DFT results

Calculations on the band of the Si-O stretch of OH bonded to Si (mixed with the motion of the slab's own bonds; one mode per cell) at the reacting site before the step La-O-H* + Hf(NMe2)4 → La-O-Hf(NMe2)3* + HNMe2 (earlier: LaCp3 binds at O-H and loses Cp as CpH, then H2O replaces the grafted group's Cp with OH, releasing CpH (twice)) on Q³ α-cristobalite SiO$_2$(101) surface (4.9 SiOH nm⁻²) (computational cell 1.6 nm² in area) with rev-vdW-DF2 (remark: such values missed their lab check in r2SCAN+rVV10; other bonds also changed, which the equation doesn't show) yield a harmonic vibrational frequency of 948 1/cm. With rev-vdW-DF2, we obtain for the band of the bend of OH bonded to two Hf (the 4th highest in wavenumber of 5 such; 2 modes per cell) at the reacting site after the step O-H* + (O)2HfCl2* → (O)3HfCl* + HCl (earlier: HfCl4 binds at O-H and loses Cl as HCl, then the grafted group loses Cl as HCl to another O-H; one surface proton had also moved) on hydroxylated monoclinic HfO2(001), with 7.6 bridging OH per nm² (1.1 nm² cell) (remark: such values missed their lab check in r2SCAN+rVV10; the product may have lower forms) an intensity-weighted harmonic frequency ΣI_iω_i/ΣI_i of 818 1/cm. Calculations on the band of the symmetric C-H stretch of CH3 bonded to C (3 modes per cell) at the reacting site after the step O-H* + Si(OEt)4 → O-Si(OEt)3* + EtOH on a-InGaZnO$_4$ terminated by OH at an areal density of 6.9 nm⁻² (computational cell 1.2 nm² in area) with PBEsol (remark: such values missed their lab check in r2SCAN+rVV10; one small patch, and a learned potential made the glass; the product may have lower forms) yield an intensity-weighted harmonic frequency ΣI_iω_i/ΣI_i of 2939 1/cm. Calculations on the band of the bend of OH bonded to Si (mixed with the Si-O stretch of OH bonded to Si; one mode per cell) at the reacting site after the step H2O(g) → OH* + H* (at the two atoms of one dimer (bare Si and bare Si)) on silicon (001) (clean, 2x1 reconstruction) (computational cell 2.4 nm² in area) with PBEsol (remark: the product may have lower forms) yield a harmonic vibrational frequency of 777 1/cm.